Simulation summary

r2SCAN+rVV10 gives the barium cobalt oxide BaCoO₂ in No. 63 an energy of formation of -2.02 eV/atom.
TPSS predicts that calcium disulphide in No. 140 has a hole mass (harmonic mean over directions) of 0.469 m_e.